Within TASK, N on O's site near the interface of amorphous HfO2 on amorphous SiO2 (0.7 Å into the amorphous HfO2 from interface 1, at a site bonded to 1 Hf + 1 Si) (remark: one site in one model; the glass itself may hold the carrier; the same calculation in HSE06 missed its lab check) is found to have a (+1/-1) charge transition level above the a-HfO₂ VBM of 0.89 eV.